Simulation summary

We ran r2SCAN with the RPA's correction on the neutral Mn vacancy (V_Mn) in MnNiAl2 in I4/mmm and found that its Mn vacancy formation energy with RPA correction is -0.46 eV.